K2MnGeBr6 in R-3 / r²SCAN+U+rVV10 / ΔHf -1.32 eV per atom